DFT results

formula & space group & case & method & energy relative to the unstrained structure [meV per atom] & mean in-plane normal stress in the tension-positive convention [GPa] \\
\hline
Ge2As2Te5 & P-3m1 & +2.4% biaxial strain in the (0001) plane, other dimensions held & rev-vdW-DF2 & 11.27 & 2.493 \\
Ge2Si3 & R3m & (0001) biaxial strain, ε = +2.4% & GFN1-xTB (tight binding) & 12.75 & 3.512 \\